First-principles data

## lithium zinc thiophosphate [#80]
r2SCAN meta-GGA results
shear modulus: 10 GPa
Young's modulus: 26 GPa

## scheelite-type terbium orthoarsenate
GGA-PBE results
shear modulus: 66.1 GPa
Young's modulus: 172 GPa

## ScNiB [Pnma]
r2SCAN meta-GGA results
shear modulus: 78 GPa
Young's modulus: 196 GPa

## AgSrGe [#155]
r2SCAN meta-GGA results
shear modulus: 31 GPa
Young's modulus: 77 GPa

## B<sub>4</sub>AsP<sub>3</sub> [#215]
r2SCAN meta-GGA results
shear modulus: 163 GPa
Young's modulus: 367 GPa

## MgNaAs [#216]
r2SCAN meta-GGA results
shear modulus: 30 GPa
Young's modulus: 74 GPa

## Au<sub>3</sub>Mn [#59]
r2SCAN meta-GGA results
shear modulus: 30 GPa
Young's modulus: 83 GPa

## SnNi<sub>4</sub>Ge<sub>2</sub>Si [#6]
r2SCAN meta-GGA results
shear modulus: 59 GPa
Young's modulus: 155 GPa

## Pt<sub>2</sub>IrNi<sub>4</sub>Nb<sub>3</sub> [#12]
r2SCAN meta-GGA results
shear modulus: 82 GPa
Young's modulus: 220 GPa

## BePt [#198]
GGA-PBE results
shear modulus: 69 GPa
Young's modulus: 186 GPa

## Sr3MnTe4 [R-3m]
r2SCAN+rVV10 results
shear modulus: 21 GPa
Young's modulus: 55 GPa

## orthorhombic diantimony triselenide [#62]
r2SCAN+rVV10 results
shear modulus: 14 GPa
Young's modulus: 36 GPa

## V<sub>2</sub>BiGdO<sub>8</sub> [#82]
r2SCAN meta-GGA results
shear modulus: 55 GPa
Young's modulus: 146 GPa

## CrVO4-type titanium orthosilicate
r2SCAN meta-GGA results
shear modulus: 84 GPa
Young's modulus: 207 GPa

## Re<sub>3</sub>W<sub>2</sub>ScB<sub>4</sub> [#47]
r2SCAN meta-GGA results
shear modulus: 158 GPa
Young's modulus: 408 GPa

## Al<sub>2</sub>CaSi<sub>2</sub> [#164], non-spin-polarized
r2SCAN meta-GGA results
shear modulus: 47 GPa
Young's modulus: 114 GPa